First-principles data

DFT-PBEsol predicts that substitutional potassium on the strontium site (K_Sr) in SrSc₂O₄ (Cmcm) (1 in 6) has a substitution energy E_sub of 4.55 eV.